Calculated properties

formula, space group, case, method, remark, result
Ru, "P6_3/mmc, No. 194", "cleavage fracture along a (0001) sheet of F_i defects, 3.95 F per nm² or 1 per 4 primitive cells of the plane, neutral cell, cut between atomic planes 2.13 Å apart", r2SCAN+rVV10 on r2SCAN geometries, not checked against measurements, "change in rigid work of separation per F atom relative to the pure crystal -3.85 eV; ideal cleavage strength (rigid separation, estimated at the opening where the r2SCAN stress peaks) 28.9 GPa; peak traction change Δσ_max/σ_max,0 relative to the pure crystal (estimated at the r²SCAN peak opening) -31.3 %"
Al, Fm-3m, "cleavage through a sheet of interstitial F in the (111) plane, 3.63 F per nm² or 1 per 4 primitive cells of the plane, neutral cell, cut between atomic planes 2.30 Å apart", PBEsol on rescaled r2SCAN geometries, not checked against measurements, "change in rigid work of separation per F atom relative to the pure crystal -1.44 eV; ideal cleavage strength (rigid separation, estimated at the opening where the r2SCAN stress peaks) 6.52 GPa; peak traction change Δσ_max/σ_max,0 relative to the pure crystal (estimated at the r²SCAN peak opening) -46.3 %"
Cu, "Fm-3m, No. 225", "cleavage fracture along a (111) sheet of F_i defects, 4.52 F per nm² or 1 per 4 primitive cells of the plane, neutral cell, cut between atomic planes 2.06 Å apart", r2SCAN, not checked against measurements, change in rigid work of separation per F atom relative to the pure crystal -2.65 eV; ideal cleavage strength (rigid separation) 8.38 GPa; relative change in peak traction with respect to the pure crystal -62.3 %